Simulation summary

We ran r2SCAN+rVV10 on the reaction H2 → H* + H* on bare (0001) face of cobalt (0.84 nm² surface unit cell) (remark: this method missed its lab check on barriers) and found that its E_a from the adsorbed state is 0.06 eV and its E_TS relative to the separated reactants is -0.27 eV. We ran r2SCAN+rVV10 on one NO molecule in amorphous SiOCN with 11% H (modelled as Si40O40N18C10H14) (at one cell's lowest site, centred 2.82 Å from the nearest atom of the undisturbed glass, closest contact O to H 2.72 Å, at rest) (remark: the glass is a bond-switching model; the search can miss sites where the gas takes an electron or reacts) and found that its net charge of the molecule from Bader analysis is -0.02 e, its spin moment on the molecule normalized to the free-molecule value is 0.99, its molecular bond distance d_mol is 1.166 Å, its displacement of the most displaced atom of the amorphous host is 0.04 Å and its strain energy stored in the glass is 0.00 eV. We ran r2SCAN+rVV10 on tetragonal Hf0.5Zr0.5O2:Ce (P42/nmc, Ce at 6.25% of cations) (in-plane cell vectors of the polar phase's (001) plane scaled by 0% biaxial strain, own orientation of lowest energy, one special quasi-random Hf15Zr15Ce2O64 cell) (remark: not checked against measurements) and found that its shortest pseudocubic lattice parameter is 5.067 Å, its intermediate-length cell edge in the pseudocubic setting is 5.086 Å and its pseudocubic long-axis length is 5.270 Å. We ran r2SCAN + Boltzmann transport with electron-phonon scattering on AlB2-type MgB2 (space group P6/mmm) (remark: this method missed its lab check on Hall coefficients for a constant mean free path) and found that its normal Hall coefficient at 295 K (low field along a, negative for n-type conduction) is -0.458 ×10⁻¹⁰ m³/C, its weak-field ordinary Hall constant at 295 K for a c-axis field (positive if hole-like) is 1.69 ×10⁻¹⁰ m³/C, its ordinary ⟨R_H⟩ (295 K, B → 0, orientation average) is 0.258 ×10⁻¹⁰ m³/C and its phonon-limited μ_H at 295 K (from directional averages) is 4.1 cm²/Vs. We ran r2SCAN+rVV10 on the reaction O-H* + Mo(NtBu)2(NMe2)2 → O-Mo(NtBu)(NHtBu)(NMe2)2* (Mo(NtBu)2(NMe2)2 = bis(tert-butylimido)bis(dimethylamido)molybdenum) on amorphous SiO2 with 4.1 OH per nm² (1.45 nm² cell) (remark: one patch of a glass that a learned potential made; the reference surface relaxed to a lower form; the slab has a lower form) and found that its d(H–N) of the new bond in the product is 1.02 Å and its d(Mo–O) of the new bond in the product is 2.34 Å. When SeEt2 adsorbed on bare Cu(111) (intact molecule, surface coverage 1.14 nm^-2) is calculated with r2SCAN+rVV10, the adsorbate net charge from Bader analysis is 0.11 e and the Φ(with adsorbate) − Φ(without adsorbate) is -1.32 eV. We ran r2SCAN + T-matrix and Boltzmann transport on substitutional calcium on the silicon site in zinc blende GeSi (space group F-43m) (ordered structure, neutral charge state, off-center Ca, defect concentration 1×10²⁰ cm⁻³) (remark: this method missed its lab check; rough, as its electronic state depends on the k-points; the real, disordered material conducts heat much less well; rough, as an atom is too loosely held to be harmonic; sensitive to a small gap between the defect's levels) and found that its average phonon-defect scattering rate at 0.5 THz is 0.098 ns⁻¹, its average phonon-defect scattering rate at 1 THz is 10 ns⁻¹, its average phonon-defect scattering rate at 1.5 THz is 16 ns⁻¹, its average phonon-defect scattering rate at 2 THz is 120 ns⁻¹, its average phonon-defect scattering rate at 3 THz is 140 ns⁻¹ and its average phonon-defect scattering rate at 4 THz is 120 ns⁻¹. When Gd-doped wurtzite GaN with Gd on 8.33% of cation sites ((0001) film, equibiaxial strain 0%, one SQS realization, cell contents Ga44Gd4N48) is calculated with r2SCAN+rVV10, the effective coordination of Ga atoms is 4.0, the mean bond length around Ga is 1.953 Å, the effective coordination of Gd atoms is 4.0, the mean bond length around Gd is 2.229 Å, the effective coordination of N atoms is 3.8 and the mean bond length around N is 1.961 Å. When HCl adsorbed on a clean amorphous HfO2 surface (coverage 0.84 per nm², reacted: split into Cl (on Hf) and H (on O), 1 Cl-H bond opened) is calculated with rev-vdW-DF2//r2SCAN+rVV10 (remark: not checked against measurements; one small patch, and a learned potential made the glass; other products may be lower), the energy of reactive adsorption from the gas phase, negative for exothermic adsorption is -2.42 eV. When the gas-phase reaction InBr3(AsH3) → InBr3 + AsH3 is calculated with ωB97M(2)//PBE0-D3(BJ) (remark: this method missed its lab check), the bond dissociation enthalpy at 298 K is 52.7 kJ mol⁻¹. We ran HSEsol on F on O's site next to a vacancy of Zn in wurtzite ZnO (space group P63mc) (in its lowest form at each charge) (remark: not checked against measurements) and found that its lowest principal elastic dipole moment at charge -1 and E_F = E_v (positive sign: defect expands the lattice) is 2.2 eV, its middle principal elastic dipole moment at charge -1, Fermi level at VBM (sign convention: positive expands the crystal) is 2.8 eV and its maximum principal elastic dipole, charge -1, E_F − E_VBM = 0 (positive for expansion) is 3.7 eV. We ran ωB97M-V//ωB97X-D3(BJ) on gas-phase SiH3O elimination from InCl2(OSiH3)⁻ yielding InCl2⁻ (remark: not checked against measurements) and found that its ΔE of dissociation at 0 K is 2.73 eV. We ran ωB97M-V//ωB97X-D3(BJ) on gaseous Co(CO)(NO)(CNMe) (name: carbonyl(methyl isocyanide)(nitrosyl)cobalt) (remark: not checked against measurements; spin-contaminated) and found that its adiabatic IP is 6.39 eV and its vertical first electron affinity is 0.10 eV. We ran RPBE//r2SCAN+rVV10 on the reaction H(g) + H* → H2(g) (abstraction by a radical) at a surface N atom on GaN(000-1):H (fractional H surface coverage 0.75, slab supercell with 1.05 nm² surface area per side) (remark: not checked against measurements) and found that its adsorption energy before reaction, E(adsorbed) − E(separated) is 0.07 eV, its overall reaction energy, from separated reactants to separated products is -0.03 eV, its energy change from separated reactants to products still adsorbed on the surface is -0.01 eV and its desorption energy of the gaseous product is -0.02 eV. We ran HSE on substitutional molybdenum on the aluminum site in monoclinic Al7GaN8 (space group Cm) (ordered compound, not a random alloy, Wyckoff site 4b, 4 × N at d_avg = 1.89 Å) and found that its highest stable defect charge state is 3 e. When a free-standing ZrO2 slab (parent phase: monoclinic P21/c, orientation: (011), cation layers: 8) (1×2 in-plane supercell, unpassivated) is calculated with r2SCAN+rVV10 (remark: not checked against measurements; the k-mesh can miss a band edge), the EA (bulk band edge, mean of both faces) is 2.15 eV. We ran r2SCAN+rVV10 on BCl3 adsorbed on clean silicon (100) surface with p(2×2) ordering of buckled dimers (1.18 nm² surface unit cell) and found that its shortest distance from the molecule's B to the surface's Si is 2.09 Å and its Δd_max(B–Cl)/d_0 upon adsorption is 8 %. We ran rev-vdW-DF2 on ligand dissociation (Ti(CH3C(CH2)CH3)I3* → TiI3* + CH3C(CH2)CH3*) on the Al termination of γ-TiAl(110) (remark: this method puts whole depositions too far uphill) and found that its reaction energy E_rxn, non-interacting separate adsorbates is -0.28 eV. We ran transition-state theory on rev-vdW-DF2//r2SCAN+rVV10 on MoCl5 adsorbed on a full inhibitor layer of isopropanol (bound by iPrOH → C3H7O* + ½ H2; 4.0 per nm²) on bare (110) face of tungsten (1.48 nm² surface unit cell) (remark: not checked against measurements; the inhibitors move aside, over an unknown barrier; with estimated vibrations) and found that its activation energy of non-dissociative desorption at 400 °C (Arrhenius) is 4.15 eV, its log10 of the molecular desorption rate constant in s⁻¹ at 250 °C is -21.3, its log10 of the molecular desorption rate constant in s⁻¹ at 400 °C is -12.4 and its log10 of the molecular desorption rate constant in s⁻¹ at 550 °C is -6.8. When the reaction Si-O + HF → Si-F + H-O of one molecule with one Si-O bond in organosilicate glass (SiCOH) with CH3/Si = 2/3 (Si27C18O45H54 model) (at one 1.63 Å bond picked as typical, with the attacked Si bonded to 3 O and 1 C, and the leaving O to 2 Si at an angle of 148° to the bond, before the molecule comes) is calculated with r2SCAN+rVV10 (remark: the glass is a bond-switching model), the Bader charge on the attacked Si atom is 3.17 e and the q_Bader(leaving O) is -1.64 e. We ran ωB97X-D3(BJ) on gaseous GeMe3(NEtMe) (name: (ethylmethylamino)trimethylgermane) and found that its widest angle at germanium between Ge–C and Ge–N bonds is 112 °. We ran B2GP-PLYP-D3(BJ)//ωB97X-D3(BJ) on O-atom loss on electron ionization of gaseous SbO2F (products: SbOF⁺ + O + 2 e⁻) (remark: not checked against measurements) and found that its 0 K thermochemical limit for the reaction is 12.52 eV. When an O atom (neighbours In at 2.04 Å (which has 5 O), In at 2.10 Å (5 O), In at 2.15 Å (6 O); 3.01 Å from the defect) at an O vacancy holding one H (charge 0; as H on metal; the missing O was bonded to 1 In and 2 Zn; nearest metals Zn at 1.3 Å, Zn at 2.1 Å, In at 2.1 Å, Ga at 3.1 Å and Zn at 3.7 Å) in low-density amorphous structure of InGaZnO4 at 5.53 grams per cubic centimetre is calculated with HSE06 on r2SCAN geometries (remark: not checked against measurements; a learned potential made the glass; it may ionize in a larger cell; this form is never the stable one in HSE06), the oxygen-17 isotropic hyperfine coupling (HFC) is -55.1 MHz, the smallest-magnitude ¹⁷O A-tensor principal component is -40.4 MHz, the intermediate-magnitude ¹⁷O A-tensor principal component is -40.9 MHz and the largest-magnitude ¹⁷O A-tensor principal component is -83.9 MHz. We ran CCSD(T)//ωB97X-D3(BJ) on Se⁻ formation from gaseous Se(OH) by electron attachment with loss of neutral OH (remark: not checked against measurements) and found that its 0 K thermochemical limit for the reaction is 0.82 eV.